First-principles data

compound; space group; system; theory; dilatation ΔV/V [%]
InGaSe2; P3m1; at 2 GPa; HSE06+D3; -6.829
Al3BP3Sb; P3m1; at 2 GPa; DFT (PBEsol); -2.355